When ordered In0.25Al0.75P0.5As0.5 (R3m, No. 160) (2 GPa) is calculated with PBEsol, the electron effective mass is 0.33 m0.